Computed values

r2SCAN with half a core hole gives an O atom (neighbours Ga at 1.82 Å (which has 5 O), In at 2.03 Å (6 O), Zn at 2.25 Å (5 O)) in amorphous form of InGaZnO₄ (sample 5, generated by quenching, no defect introduced, smeared by 1 eV, energy axis anchored to the peak position measured for ZnO) (remark: not checked against measurements; a learned potential made the glass) an absolute height of the 1st of 2 peaks in the oxygen K-edge absorption spectrum of 1.06 Mb and an O K-edge absorption cross section at the 2nd of 2 peaks of 0.85 Mb.